Computed values

formula  case  functional  remark  binding energy to the surface (negative if bound) [eV]
trimethyl(pyrrolidino)silane adsorbed on α-cristobalite SiO2(101) with 2.4 OSiMe3 and 2.4 OH per nm²  coverage 0.61 per nm², intact  r²SCAN+rVV10 in VASP  not checked against measurements; distant slab atoms move, so it may depend on the cell's size; one of several forms of this termination  -0.67